bare silicon (001) wafer surface, 2×1 reconstructed, reaction BH3(g) → BH2* + H* (dissociative adsorption) at facing atoms of two dimer rows (bare Si and bare Si), 2.36 nm² cell
functional: r2SCAN+rVV10
remark: not checked against measurements
adsorption energy before reaction (negative if bound): -1.35 eV

(101)-oriented α-cristobalite SiO2 with 4.9 single surface silanol groups per square nanometer, etch step (*O)Si(OH)3 + HCOOH(g) → *OH + Si(OCHO)(OH)3(g) (HCOOH breaking the last Si-O back bond; once the site has reacted with 2 H2O), 1.63 nm² cell
functional: RPBE//r2SCAN+rVV10
remark: not checked against measurements
reactant adsorption energy (negative if bound): -0.35 eV
ΔE_rxn with reactants and products at infinite separation: 0.07 eV
reaction energy E_rxn (separated reactants to separated products, best of the sites sampled): 0.03 eV
energy of the adsorbed products relative to the separated reactants: -0.13 eV
desorption energy of the gas-phase product: 0.20 eV